1. initially bare α-Al2O3(0001), after replacing 7.3 O per nm² by S, 1.37 nm² slab cell: r2SCAN+rVV10 (remark: a rebuilt layer, which a real surface needn't reach) mean Bader charge before the modification (lifted surface Al bonded to 3 S of the added atoms) 2.57 e, mean Bader charge after the modification (lifted surface Al bonded to 3 S of the added atoms) 2.42 e, mean length of the intact back bonds to O before the modification (lifted surface Al bonded to 3 S of the added atoms) 1.687 Å, mean length of the intact back bonds to O after the modification (lifted surface Al bonded to 3 S of the added atoms) 1.775 Å
2. H/GaN(10-10) with 4.1 H atoms nm⁻² adsorbed on the originally clean surface, 0.99 nm² slab cell: r2SCAN+rVV10 mean Bader charge before the modification (surface N bonded to 1 H of the added atoms) -1.59 e, mean Bader charge after the modification (surface N bonded to 1 H of the added atoms) -1.49 e, mean length of the intact back bonds to Ga before the modification (surface N bonded to 1 H of the added atoms) 1.858 Å, mean length of the intact back bonds to Ga after the modification (surface N bonded to 1 H of the added atoms) 1.947 Å
3. F/GaAs(110) with 1.5 F atoms nm⁻² adsorbed on the originally clean surface, 1.35 nm² slab cell: r2SCAN+rVV10 (remark: a rebuilt layer, which a real surface needn't reach) mean Bader charge before the modification (surface Ga bonded to 1 F of the added atoms) 0.68 e, mean Bader charge after the modification (surface Ga bonded to 1 F of the added atoms) 0.72 e, mean length of the intact back bonds to As before the modification (surface Ga bonded to 1 F of the added atoms) 2.417 Å, mean length of the intact back bonds to As after the modification (surface Ga bonded to 1 F of the added atoms) 2.412 Å
4. α-quartz SiO2(10-10) with 7.6 vicinal silanols per nm², after adsorbing 6.1 HCl per nm², 1.31 nm² slab cell: r2SCAN+rVV10 mean Bader charge before the modification (surface O bonded to 1 H of the added atoms) -1.46 e, mean Bader charge after the modification (surface O bonded to 1 H of the added atoms) -1.45 e
5. clean Si0.5Ge0.5(100)-p(2×2) with asymmetric dimers after uptake of 6.5 O/nm², 1.23 nm² slab cell: r2SCAN+rVV10 (remark: a rebuilt layer, which a real surface needn't reach; one random arrangement of the alloy) mean Bader charge before the modification (lifted surface Si bonded to 4 O of the added atoms) 0.10 e, mean Bader charge after the modification (lifted surface Si bonded to 4 O of the added atoms) 3.34 e
6. initially unpassivated 4H-SiC(11-20) with 7.5 nm⁻² adsorbed I, 1.07 nm² slab cell: r2SCAN+rVV10 mean Bader charge before the modification (surface C bonded to 1 I of the added atoms) -2.78 e, mean Bader charge after the modification (surface C bonded to 1 I of the added atoms) -2.21 e, mean length of the intact back bonds to Si before the modification (surface C bonded to 1 I of the added atoms) 1.799 Å, mean length of the intact back bonds to Si after the modification (surface C bonded to 1 I of the added atoms) 1.891 Å
7. (110) surface of rutile SnO2, bare before adsorption, with 6.2 H per square nanometre, 1.29 nm² slab cell: r2SCAN+rVV10 (remark: a rebuilt layer, which a real surface needn't reach; electrons probably enter the slab's conduction band, so it's sensitive to the cell and method; sensitive to the slab's thickness) mean Bader charge before the modification (surface O bonded to 1 H of the added atoms) -1.27 e, mean Bader charge after the modification (surface O bonded to 1 H of the added atoms) -1.26 e, mean length of the intact back bonds to Sn before the modification (surface O bonded to 1 H of the added atoms) 2.032 Å, mean length of the intact back bonds to Sn after the modification (surface O bonded to 1 H of the added atoms) 2.138 Å